DFT results

adsorbed CF2 on a bare α-Al2O3 (0001) surface, coverage 0.73 per nm², reacted: split into CF (on Al and O) and F (on Al), 1 C-F bond opened | rev-vdW-DF2//r2SCAN+rVV10 (remark: not checked against measurements; other products may be lower) | ΔE_ads, reactive, from the gas phase (exothermic < 0): -2.56 eV
α-cristobalite SiO2(101) surface with 2.4 OSi(CH3)3 and 2.4 OH groups per nm², F atom (in C4F6; bonded to C; F-C 1.38 Å; one of 3 alike) of reacted hexafluorobutadiene (turned into C5H3F6 (with CH3 from the slab, on Si)), coverage 0.61 per nm² | r2SCAN on r2SCAN+rVV10 geometries (remark: one of several forms of this termination; other products may be lower) | Bader effective charge of fluorine in the ground state: -0.67 e | final-state partial charge on F from Bader analysis, including the charge of the core hole: 0.06 e | adsorbate Bader electron gain in the core-hole state (overstates charge transfer): 0.31 | spread of initial-state F 1s binding-energy shifts over like sites (maximum minus minimum): 0.25 eV
amorphous phase of InGaZnO4 (270 K/ps quench), Ga atom (neighbours O at 1.83, 1.86, 1.88 and 1.95 Å; nearest metal Ga at 2.96 Å; 2.15 Å from the defect) at an O vacancy (charge +2; the missing O was bonded to 1 In, 2 Ga and 1 Zn; nearest metals Ga at 2.1 Å, In at 2.2 Å, Ga at 2.3 Å, Zn at 2.4 Å and Ga at 3.6 Å) | r2SCAN ΔSCF (remark: not checked against measurements; a learned potential made the glass; without the cell's charged background, about 0.2 eV higher per unit of positive charge) | Ga 2p core-level binding energy shift relative to the Ga average in the defect-free film: 0.93 eV
In-substituted wurtzite GaN (4.17% cation-site substitution), stress-free, one quasi-random Ga46In2N48 cell | HSE06 on r2SCAN+rVV10 geometries (remark: this method missed its lab check) | theoretical bandgap energy (counting any defect levels): 3.09 eV
wurtzite ZnO (P63mc, no. 186), F–N complex (F_O–N_O), in its lowest form at each charge | HSE06 (remark: not checked against measurements) | relaxation volume in charge state 0: 5.6 Å^3 | formation energy sensitivity to equibiaxial tensile strain in the (001) plane for the defect with charge 0, ∂E_form/∂ε: -57 meV/% | minimum ∂E_form/∂ε over orientations, uniaxial tension along [100] with lateral relaxation, charge state 0: -17 meV/% | strain sensitivity of the defect formation energy under [100] uniaxial tensile stress, signed maximum over orientations (q = 0): -13 meV/%
amorphous In-Ga-Zn oxide (In:Ga:Zn = 3:1:1), Zn atom (bonded to 4 O; 3.42 Å from the defect) at an O vacancy holding one H (charge +1; as H on metal; the missing O was bonded to 2 In and 1 Zn; nearest metals In at 1.8 Å, Zn at 1.9 Å, In at 2.1 Å, In at 3.3 Å and Zn at 3.4 Å) | HSE06 on r2SCAN geometries (remark: such values missed their lab check; a learned potential made the glass; includes a lasting rearrangement of the glass) | ⁶⁷Zn quadrupolar coupling constant C_Q: 31.1 MHz
amorphous gallium zinc oxide with an atomic Ga:Zn ratio of 1:1, Zn atom (bonded to 4 O; 3.25 Å from the defect) at interstitial H (charge -1; as H on metal; nearest metals Zn at 1.6 Å, Ga at 2.6 Å, Zn at 2.6 Å, Zn at 3.0 Å and Ga at 3.1 Å) | HSE06 on r2SCAN geometries (remark: such values missed their lab check; a learned potential made the glass; usually not the lowest form at this charge) | ⁶⁷Zn quadrupolar coupling constant C_Q: 17.1 MHz
the aqueous conversion of [In(C4H4O6)(H2O)4]⁺ (octahedral, singlet, ligand bound by 1 alcohol O and 1 carboxyl O, protonated at alcohol O and carboxyl O) to [In(C4H5O6)(OH)(H2O)4]⁺ (octahedral, singlet, ligand bound by 1 carboxyl O, protonated at alcohol O ×2 and carboxyl O), balanced by liquid water; ligand, in any protonation state: L-tartrate | ωB97M-V/SMD//B3LYP-D4 with 12 explicit outer waters and a learned potential's vibrations (remark: not checked against measurements; unsure by about 10 kJ/mol) | standard Gibbs free energy change at 25 °C: 18.0 kJ mol⁻¹
the gas-phase ion-pair formation e⁻ + RuCpEt → RuCp⁺ + C2H5⁻ + e⁻ | B2GP-PLYP-D3(BJ)//ωB97X-D3(BJ) (remark: not checked against measurements) | thermodynamic energy threshold E_thr at 0 K: 9.14 eV
amorphous indium zinc oxide with an atomic In:Zn ratio of 1:3, O atom (neighbours Zn at 1.96 Å (which has 4 O), Zn at 1.99 Å (4 O), Zn at 2.06 Å (5 O), In at 2.12 Å (5 O)), defect-free, quenched sample 2, 1 eV broadening, energy scale calibrated to ZnO's measured peak | r2SCAN with half a core hole (remark: not checked against measurements; a learned potential made the glass) | absolute height of the 1st of 2 peaks in the oxygen K-edge absorption spectrum: 1.01 Mb | O K-edge absorption cross section at the 2nd of 2 peaks: 0.88 Mb
shorted MIM structure with TiN(001) plates and a (001)-oriented P4mm PbTiO3 insulator, 16 cation planes thick, ending in TiO2 below and PbO above, rock-salt TiN strained to fit the film, abrupt single-domain model, polarized away from the top interface, at the interface that the polarization points toward | r2SCAN+rVV10 (remark: not checked against measurements; the electrode is strained by up to 8.1%) | 2D density of Ti_film–Ti_electrode contact pairs: 26.6 per nm² | nearest film titanium to electrode titanium distance: 2.75 Å | mean interatomic distance for film–electrode Ti···Ti contacts: 2.76 Å
surface-bound MoN(PF3)3 on (001)-oriented, Mo/N-terminated beta-phase Mo2N | r2SCAN+rVV10//rev-vdW-DF2 (remark: the same calculation in rev-vdW-DF2 missed its lab check; the program warned about an electronic state) | reaction energy of formation from solid molybdenum and the gases HF, PH3, NH3 and H2: -8.22 eV
wurtzite GaN, stress-free, uniform polarization reversal through the layered hexagonal structure | LDA (remark: the same calculation in r2SCAN+rVV10 missed its lab check; real films switch at far lower fields) | E_c,int from the path's maximum slope, forward direction: 41.2 MV/cm | intrinsic coercive field from the maximum slope of the switching path, backward: 41.3 MV/cm
a shorted capacitor of polar (Pca21) Hf0.5Zr0.5O2 (001) between W(110) electrodes, 8 cation planes thick, ordered alloy, bcc W strained to fit the film, abrupt single-domain model, polarization counted from cubic fluorite, with 1 O added for each outermost cation at its top interface, polarized away from the top interface | PBEsol on r2SCAN+rVV10 geometries (remark: not checked against measurements) | n-type Schottky barrier shift at the top interface with respect to the stoichiometric case: 0.43 eV
one Mn atom on free-standing graphene with a divacancy whose 4 rim atoms are alternately substituted by N and O, where it lands | r2SCAN+rVV10 (remark: the spin state depends on the k-mesh) | Hirshfeld magnetic moment of Mn: 4.52 μB | total spin magnetic moment: 5 μB
zinc-blende ZnTe, Cr interstitial (Cr_i) | DD-RSH-CAM (remark: a lower state may be missing; spin-orbit coupling matters here, and is left out; less sure for a partly filled d or f shell; this method missed its lab check) | ε(+2/+1) − E_v: 0.47 eV | E_c − ε(+2/+1): 2.33 eV